Calculated properties

compound, space group, case, functional, remark, CBM effective mass [m0], expt.
MoW3S8, No. 44, "(001) biaxial strain, ε = -0.8%", optB88-vdW, doubtful, 0.53, -
BaNCTeCl, No. 11, "(100) plane strained biaxially by +2.4%, remaining dimensions unchanged", mBJ, -, 2.23, -
GaInN2, No. 166, -, WC, -, 0.28, -
CdZn3Se2Te2, P-4m2, -, PBEsol+D3, -, 0.06, -
ScBi2GaO6, No. 146, same cell size and shape as ScBi2AlO6, LAK, -, 0.62, -
MgGeO2, No. 12, at a pressure of 5 GPa, DFT-LDA, "doubtful: the k-points may have missed a band edge, or a crossing of bands", 0.50, -
Ge3Si3N8, No. 5, same cell size and shape as Zr3Si3N8, DFT (PBE), -, 0.22, -
Rb3Na2Br5, No. 139, -, r²SCAN+D3(BJ), -, 0.38, -
GaSe, -, sheet, DFT (r2SCAN), -, 0.17, -
MgCdZn2Si2O8, C2, -0.5% biaxial strain in the (010) plane, DFT (r2SCAN), -, 0.37, -
marcasite-type RuP2, Pnnm, +3% uniaxial strain along [100], DFT (PBEsol), doubtful: the gap is so narrow that the bands may be inverted, 0.58, -
W4S5Se3, No. 156, "(0001) biaxial strain, ε = -3%", DFT-LDA, -, 0.42, -
KLaHf2O6, Pmm2, -, mBJ, doubtful, 7.94, -
LaYLu2O6, No. 6, uniaxially strained by -2% along [100], DFT (PBEsol), -, 0.61, -
Be2Zn3S4Se, No. 160, uniaxially strained by +2.4% along [11-20], DFT (PBEsol), -, 0.21, -
In5Cl9, No. 167, -, LAK, -, 0.59, -
Ba2ScNbO6, No. 123, "under uniaxial strain of +3% in the [110] direction, other dimensions fixed", revTPSS, doubtful, 0.43, -
SrPbSnTiO6, No. 82, "(100) biaxial strain, ε = -0.75%", DFT-LDA, doubtful, 0.69, -
Zn4SSe2Te, No. 156, -, DFT-LDA, -, 0.11, -
ZrGeSi2O8, No. 12, "(001) biaxial strain, ε = +0.8%", DFT (PBE), -, 0.91, -
h-BN, P63/mmc, +1.5% uniaxial strain along [1-100], GFN1-xTB (tight binding), -, 0.72, -
SrCaTiSnO6, No. 82, "(100) biaxial strain, ε = -0.5%", DFT (PBE), doubtful, 0.71, -
BST50, No. 38, -, DFT (PBE), -, 0.60, -
HfTi3O8, No. 10, "(100) plane strained biaxially by -1.5%, remaining dimensions unchanged", PBE+U, doubtful, 0.80, -
LiLaSb2O7, I-4m2, -1.5% biaxial strain in the (001) plane, SCAN, -, 0.31, -
reidite (zirconium silicate), No. 88, "(100) plane strained biaxially by +2%, remaining dimensions unchanged", DFT (PBEsol), doubtful, 3.43, -
Ge2ZrTiO6, Fm-3m, -, rSCAN, -, 0.29, -
InScAl2O6, I-42m, on the lattice of YScAl2O6, DFT (PBE), -, 0.53, -
y-yttrium disilicate, -, uniaxially strained by -2% along [100], DFT (PBE), -, 0.49, -
Ag2PbBiI, No. 156, -, rev-vdW-DF2, doubtful: the gap is so narrow that the bands may be inverted, 0.27, -
CaPbCl4, P4/nmm, -, DFT-LDA, -, 0.63, -
tin dioxide, No. 152, -, DFT-LDA, doubtful: the cell may not be fully relaxed, 0.23, SnO2 (P42/mnm): electron mass = 0.3 m_e (density-of-states)